- La2YAlO6 [R-3]: LDA lowest zone-center optical phonon frequency (negative if imaginary) 75.45 cm⁻¹, ⟨ε∞⟩ 4.773, n_avg (long-wavelength limit, mean over directions) 2.185, Δn (ne − no) -0.107
- HfSSe, sheet: PW91 lowest zone-center optical phonon frequency (negative if imaginary) 101.6 cm⁻¹
- zinc-blende mercury(II) telluride, [001] axis strained uniaxially by +1.6%: MACE-MPA-0+D3(BJ) (machine-learned potential) lowest zone-center optical phonon frequency (negative if imaginary) 104.4 cm⁻¹
- cubic tricopper nitride: PBEsol lowest zone-center optical phonon frequency (negative if imaginary) 89.14 cm⁻¹
- rhombohedral ordered Ge₀.₉Si₀.₁ [R3m]: SevenNet-0 (machine-learned potential) lowest zone-center optical phonon frequency (negative if imaginary) 33.13 cm⁻¹
- trigonal N₃Ti₂Zr [P3̄m1], at 7.5 gigapascals: r2SCAN lowest zone-center optical phonon frequency (negative if imaginary) 175.4 cm⁻¹
- HfIr3 [Pm-3m]: PBEsol lowest zone-center optical phonon frequency (negative if imaginary) 135.8 cm⁻¹
- tetragonal BrCs₆IO₂ [P4/mmm]: SevenNet-0 (machine-learned potential) lowest zone-center optical phonon frequency (negative if imaginary) 15.73 cm⁻¹
- tetragonal indium orthovanadate [I4₁/a], at the lattice parameters of LuVO₄: PBEsol lowest zone-center optical phonon frequency (negative if imaginary) 121.6 cm⁻¹, ⟨ε∞⟩ 5.987, n_avg (long-wavelength limit, mean over directions) 2.447
- orthorhombic Al₄AsP₂Sb [Pmm2], [100] axis strained uniaxially by +0.5%: PBE lowest zone-center optical phonon frequency (negative if imaginary) 71.77 cm⁻¹
- cubic copper sesquioxide [Pn3̄m]: LDA lowest zone-center optical phonon frequency (negative if imaginary) -135.0 cm⁻¹
- double perovskite Cs2CuBiCl6 [Fm-3m], at 4 GPa: PBE+D3 lowest zone-center optical phonon frequency (negative if imaginary) 49.58 cm⁻¹
- Ga3AlAs4 [Amm2], +6.75% shear strain between [100] and [010]: PBEsol lowest zone-center optical phonon frequency (negative if imaginary) 54.97 cm⁻¹
- BiInO2S [I4mm]: SevenNet-0 (machine-learned potential) lowest zone-center optical phonon frequency (negative if imaginary) -109.8 cm⁻¹
- tetragonal Al₈Mn₄Zr [I4/mmm]: MACE-MPA-0 (machine-learned potential) lowest zone-center optical phonon frequency (negative if imaginary) 87.61 cm⁻¹
- trigonal NbO₆V₂ [P3̄m1]: MACE-MPA-0 (machine-learned potential) lowest zone-center optical phonon frequency (negative if imaginary) 98.14 cm⁻¹
- tetragonal CGeSi₂ [P4̄m2], biaxially strained by +2% in the (001) plane, cell otherwise fixed: GFN1-xTB (tight binding) lowest zone-center optical phonon frequency (negative if imaginary) 159.5 cm⁻¹
- orthorhombic FeMnNiPd [Pmmm]: PET-OMat-S (machine-learned potential) lowest zone-center optical phonon frequency (negative if imaginary) 135.5 cm⁻¹
- tetragonal CoRuSi₂ [P4mm]: PET-OMat-S (machine-learned potential) lowest zone-center optical phonon frequency (negative if imaginary) 148.6 cm⁻¹
- CdMgTe2 [P3m1]: PBEsol lowest zone-center optical phonon frequency (negative if imaginary) 31.18 cm⁻¹
- orthorhombic AlCu₄O₆V [F222]: SevenNet-l3i5 (machine-learned potential) lowest zone-center optical phonon frequency (negative if imaginary) -94.09 cm⁻¹
- trigonal Al₅As₃GaP₃ [P3m1], (0001) biaxial strain, ε = -2%: PBEsol lowest zone-center optical phonon frequency (negative if imaginary) 46.82 cm⁻¹, ⟨ε∞⟩ 9.258, n_avg (long-wavelength limit, mean over directions) 3.043, Δn (ne − no) 0.040
- orthorhombic ordered Ga₀.₂₅Al₀.₇₅As [Amm2], (100) biaxial strain, ε = -1.2%: PBEsol lowest zone-center optical phonon frequency (negative if imaginary) 60.73 cm⁻¹
- NaGa4 [I4/mmm], -0.5% uniaxial strain along [001]: PBEsol lowest zone-center optical phonon frequency (negative if imaginary) 55.93 cm⁻¹